Calculated properties

r2SCAN run on BiFO2Sr (P2_1/m, monoclinic), at 300 K finished: cutoff frequency for 50% of the phonon heat transport = 39 cm-1, cutoff frequency for 90% of the phonon heat transport = 206 cm-1
r2SCAN run on indium sulfide (R-3c, rhombohedral), at 300 K finished: cutoff frequency for 50% of the phonon heat transport = 39 cm-1, cutoff frequency for 90% of the phonon heat transport = 121 cm-1
r2SCAN run on BiClO3Se (Pnma, orthorhombic), at 300 K finished: cutoff frequency for 50% of the phonon heat transport = 35 cm-1, cutoff frequency for 90% of the phonon heat transport = 234 cm-1
r2SCAN run on Mg5SSe4 (Immm, orthorhombic), at 300 K finished: cutoff frequency for 50% of the phonon heat transport = 45 cm-1, cutoff frequency for 90% of the phonon heat transport = 127 cm-1
r2SCAN run on C2F3LiN4Pr2 (C2/c, monoclinic), at 300 K finished: cutoff frequency for 50% of the phonon heat transport = 59 cm-1, cutoff frequency for 90% of the phonon heat transport = 129 cm-1
r2SCAN run on Mg4SSe3 (Pm-3m, cubic), at 300 K finished: cutoff frequency for 50% of the phonon heat transport = 43 cm-1, cutoff frequency for 90% of the phonon heat transport = 111 cm-1
r2SCAN+rVV10 run on tantalum triselenide (P2_1/m, monoclinic), at 300 K finished: cutoff frequency for 50% of the phonon heat transport = 31 cm-1, cutoff frequency for 90% of the phonon heat transport = 107 cm-1
r2SCAN+rVV10 run on tribarium diantimonide (P-3m1, trigonal), at 600 K finished: cutoff frequency for 50% of the phonon heat transport = 29 cm-1, cutoff frequency for 90% of the phonon heat transport = 80 cm-1
r2SCAN run on calcium magnesium zinc fluoride (CaMgZnF6) (P-31c, trigonal), at 300 K finished: cutoff frequency for 50% of the phonon heat transport = 65 cm-1, cutoff frequency for 90% of the phonon heat transport = 189 cm-1
r2SCAN+rVV10 run on potassium barium uranium sulfide (K3Ba2US6) (C2/m, monoclinic), at 600 K finished: cutoff frequency for 50% of the phonon heat transport = 34 cm-1, cutoff frequency for 90% of the phonon heat transport = 184 cm-1
r2SCAN run on lutetium oxide (R-3c, rhombohedral), at 600 K finished: cutoff frequency for 50% of the phonon heat transport = 49 cm-1, cutoff frequency for 90% of the phonon heat transport = 138 cm-1
r2SCAN run on rutile zinc fluoride (P4_2/mnm, tetragonal), at 300 K finished: cutoff frequency for 50% of the phonon heat transport = 88 cm-1, cutoff frequency for 90% of the phonon heat transport = 203 cm-1